DFT results

substrate-free alpha-Al2O3 film (R-3c corundum) with (01-12) orientation and 8 layers of cations, hkl for a, b, c = 4.8, 4.8, 13.0 Å, (2×2) lateral supercell, no adsorbates, 2 Mg_Al and 1 V_O in each 97 Å² surface cell, dopants in cation layer 1 by r²SCAN+rVV10 (remark: not checked against measurements) → effective coordination number averaged over Mg sites 3.75, average Mg bond length 1.949 Å, mean Mg Bader charge 1.67 e, shortest Mg–Mg distance 3.78 Å, shortest Mg–vacancy distance d(Mg–V_O) 1.99 Å, average change in host bond vectors far from the dopant sites 0.00 Å